Calculated properties

the Sr₃Cu₂In₄(110) surface (C2/m) (film 17.2 angstroms in thickness) was studied in r2SCAN (remark: doubtful: the cells may differ in a second way, such as a distortion that only some of them made, so their differences needn't come from the stated change), where its specific surface energy equals 0.7 J m-2.
the TlSe-type In₀.₅Ga₀.₅Se(100) surface (film 8.1 angstroms in thickness) was studied in PET-OMAD-S (machine-learned potential), where its specific surface energy equals 0.1 J m-2.
Within MS1, the Ni₂CuIn(100) surface (I4/mmm) (film 7.7 angstroms in thickness) (remark: doubtful: it includes the strain energy of another functional's geometry) is found to have a specific surface energy of 1.7 J m-2.
Within r2SCAN+D3(BJ)+SOC, the La₅Ag₄(010) surface (C2/m) (film 8.0 angstroms in thickness) (remark: doubtful: it includes the strain energy of another functional's geometry) is found to have a specific surface energy of 1.0 J m-2.